DFT results

amorphous phase of In-Ga-Zn-O with 1:4:1 cation stoichiometry, Ga atom (neighbours O at 1.78, 1.84 and 1.95 Å; nearest metal Zn at 2.56 Å; 1.5 Å from the defect) with the most spin in its sphere at an O vacancy with one H 3.7 Å away (charge 0; as H on metal; the missing O was bonded to 3 Ga; the metals nearest to the vacant site are Ga at 1.5 Å, Zn at 2.1 Å, Ga at 2.6 Å, Ga at 3.1 Å and In at 4.0 Å) | DFT-r2SCAN (remark: a learned potential made the glass; this form is never the stable one in HSE06) | N_s↑ − N_s↓ in the atom's PAW sphere: 0.064 electrons | p spin population ρ_p inside the atom's PAW sphere: 0.097 electrons | d spin density integrated over the atom's PAW sphere: 0.019 electrons